DFT results

compound & case & theory & remark & mean ICOHP per H–Si bond, added H with 1 Si neighbours [eV] & ICOBI_avg (H–Si) for added H with 1 H–Si bonds \\
\hline
(2×1)-reconstructed Si(100) carrying one H on every dimer atom and 0.8 adsorbed HCl/nm² & 1.18 nm² cell & r²SCAN+rVV10 & a rebuilt layer, which a real surface needn't reach; from a provisional projection & -6.01 & 0.94 \\
Si0.5Ge0.5(100)-(2×1), with one H on each dimer atom, after adsorbing 0.8 HCl per nm² & 1.23 nm² cell & r²SCAN+rVV10 & a rebuilt layer, which a real surface needn't reach; from a provisional projection; one random arrangement of the alloy & -5.99 & 0.94 \\
NiSi(010) (Pnma, b < a and b < c) with 7.1 H atoms per nm² adsorbed on the clean surface & 1.13 nm² cell & r²SCAN+rVV10 & a rebuilt layer, which a real surface needn't reach; from a provisional projection; the starting surface has a lower form & -5.92 & 0.85 \\
4H-SiC(0001), with one H on each top Si atom, after adsorbing 4.1 HF per nm² & 0.98 nm² cell & r²SCAN+rVV10 & a rebuilt layer, which a real surface needn't reach; from a provisional projection; on the hexagonally stacked one of this polytype's two terraces & -6.25 & 0.85 \\